Simulation summary

At the r²SCAN+rVV10 level, PbGe$_2$I$_6$ [No. 148] shows a density ρ of 5.44 g/cm3, a formation energy with respect to competing phases of 7 meV per atom and an atomisation energy per atom of 2.66 eV atom⁻¹.

According to r²SCAN+rVV10, GeAs$_2$Se$_4$ [No. 166] has an elongation ratio of the Wulff shape of 1, a Wulff shape flatness of 1.77, a Wulff area fraction of the main facet family of 39 %, a ⟨γ⟩_Wulff of 0.257 J/m2, a formation energy of a 5 nm nanoparticle of -0.071 eV atom⁻¹ and a sphericity of the Wulff shape of 0.89.

According to r²SCAN+rVV10, Sr$_2$SnO$_4$ [No. 55] has a V/N of 14.7 Å³ per atom.

According to r²SCAN, the Fe$_3$Co$_4$Ga (001) surface [No. 123] has a surface energy per unit area of 2.54 J/m2.